Calculated properties

## otherwise clean Si(001)-2×1 with one Ge atom in the nearest top site of the same kind that isn't bonded to the site, reaction H* + H* → H2(g) (recombinative desorption) at neighbouring atoms of two dimers in one row (Si-H and Si-H), lateral cell area of 2.36 nm²
r²SCAN+rVV10 results
remark: a bare dimer is flat rather than buckled in some state
d(H–H) at the TS (bond formed): 0.82 Å
R(Si-H) in the transition-state geometry, shorter of the two bonds broken: 2.20 Å
R(Si-H) in the transition-state geometry, longer of the two bonds broken: 2.21 Å
lower bound on the TS imaginary frequency: 288 cm^-1

## H-covered 4H-SiC(0001) with bilayer steps, reaction H* + H* → H2(g) (recombinative desorption) at an atom of a step's edge and a top atom bonded to it (C-H and Si-H), 2.62 nm² cell
r²SCAN+rVV10 results
d(H–H) at the TS (bond formed): 0.93 Å
d(C–H) at the TS (bond cleaved): 1.76 Å
d(Si–H) at the TS (bond cleaved): 1.75 Å
lower bound on the TS imaginary frequency: 989 cm^-1

## amorphous Si3N4 with 4.3 NH2 and 4.3 NH per nm², reaction N-H* + AsH3 → N-AsH2* + H2, 1.16 nm² cell
r²SCAN+rVV10 results
remark: one patch of a glass that a learned potential made; the saddle covers only part of the step; the slab has a lower form
H-H separation at the saddle point (bond formed in the reaction): 2.03 Å
dTS(As–N) of the bond formed in the reaction: 2.07 Å
dTS(N–H) of the bond cleaved in the reaction: 1.02 Å
dTS(As–H) of the bond cleaved in the reaction: 1.79 Å
lower limit of the transition-state imaginary frequency: 234 cm^-1

## α-cristobalite SiO2(101) with 4.9 Q3 silanols (single Si-OH) per nm², reaction O-H* + SiH4 → O-SiH3* + H2 (first ligand exchange), lateral cell area of 1.63 nm²
r²SCAN+rVV10 results
d(H–H) at the TS (bond formed): 1.21 Å
transition-state interatomic distance of the Si–O bond made in the reaction: 1.84 Å
d(O–H) at the TS (bond cleaved): 1.10 Å
d(Si–H) at the TS (bond cleaved): 1.77 Å
lower bound on the TS imaginary frequency: 1073 cm^-1

## H–Si(110) (every top-layer Si singly H-terminated), reaction Si-H* + Si2H6 → Si-SiH2(SiH3)* + H2, slab cell with a surface area of 1.25 nm²
r²SCAN+rVV10 results
H-H separation at the saddle point (bond formed in the reaction): 1.12 Å
Si-Si separation at the saddle point (bond formed in the reaction): 2.73 Å
Si-H interatomic distance at the TS geometry (shorter of two bonds broken in the reaction): 1.70 Å
longer of the two scissile Si–H bond lengths in the TS geometry: 1.90 Å
lower limit of the transition-state imaginary frequency: 1442 cm^-1

## H-covered GaN(0001)-2×2 with N adatoms, reaction H(g) + H* → H2(g) (abstraction by a radical) at a surface N adatom, 1.05 nm² cell
r²SCAN+rVV10 results
d(H–H) at the TS (bond formed): 0.84 Å
d(N–H) at the TS (bond cleaved): 1.41 Å
lower bound on the TS imaginary frequency: 779 cm^-1

## Si(001)-(2×1):H with one As atom at the nearest non-bonded equivalent top-layer site to the reaction site, reaction H* + H* → H2(g) (recombinative desorption) at neighbouring atoms of two dimers in one row (Si-H and Si-H), no H on As, 2.36 nm² surface cell
r²SCAN+rVV10 results
d(H–H) at the TS (bond formed): 0.81 Å
R(Si-H) in the transition-state geometry, shorter of the two bonds broken: 2.25 Å
R(Si-H) in the transition-state geometry, longer of the two bonds broken: 2.26 Å
lower bound on the TS imaginary frequency: 366 cm^-1

## otherwise clean Ge(001)-2×1 under −3.0% in-plane strain, reaction H* + H* → H2(g) (recombinative desorption) at the two atoms of one dimer (Ge-H and Ge-H), lateral cell area of 2.41 nm²
r²SCAN+rVV10 results
remark: other bonds change too; the surface rearranged as it relaxed
d(H–H) at the TS (bond formed): 1.11 Å
R(Ge-H) in the transition-state geometry, shorter of the two bonds broken: 1.69 Å
R(Ge-H) in the transition-state geometry, longer of the two bonds broken: 2.01 Å
lower bound on the TS imaginary frequency: 1179 cm^-1

## a-Al2O3 slab with 7.2 surface OH per nm², reaction O-H* + Si2H6 → O-SiH2(SiH3)* + H2, slab cell with a surface area of 1.11 nm²
r²SCAN+rVV10 results
remark: one patch of a glass that a learned potential made; the slab has a lower form
H-H separation at the saddle point (bond formed in the reaction): 0.96 Å
dTS(Si–O) of the bond formed in the reaction: 1.76 Å
dTS(O–H) of the bond cleaved in the reaction: 1.26 Å
dTS(Si–H) of the bond cleaved in the reaction: 1.88 Å
lower limit of the transition-state imaginary frequency: 570 cm^-1

## H-covered Si(001)-2×1, with one Sn atom in the nearest like top site that isn't bonded to the site, reaction H* + H* → H2(g) (recombinative desorption) at the two atoms of one dimer (Si-H and Si-H), 2.36 nm² cell
r²SCAN+rVV10 results
d(H–H) at the TS (bond formed): 0.96 Å
R(Si-H) in the transition-state geometry, shorter of the two bonds broken: 1.69 Å
R(Si-H) in the transition-state geometry, longer of the two bonds broken: 2.10 Å
lower bound on the TS imaginary frequency: 846 cm^-1